Computed values

Crystal & System & Method & Remark & Arrhenius activation energy for molecular desorption (250 °C) [eV] & Decadic logarithm of the molecular desorption rate constant in s⁻¹ at 150 °C & Decadic logarithm of the molecular desorption rate constant in s⁻¹ at 250 °C & Decadic logarithm of the molecular desorption rate constant in s⁻¹ at 350 °C & Decadic logarithm of the molecular desorption rate constant in s⁻¹ at 450 °C \\
\hline
model SiOCH: methylated a-SiO2, 2.8 Si-CH3 nm⁻², 1.4 OH nm⁻² & H2 adsorbed on a full inhibitor layer of (diethylamino)trimethylsilane (bound by SiMe3(NEt2) + H* → SiC3H9* + C4H11N; 0.7 per nm²), 1.45 nm² supercell & transition-state theory on optB88-vdW//r2SCAN+rVV10 & r2SCAN+rVV10 missed its lab check on layers' densities and losses; one patch of a glass that a learned potential made; the slab may have a lower form & 0.02 & 12.5 & 12.5 & 12.6 & 12.5 \\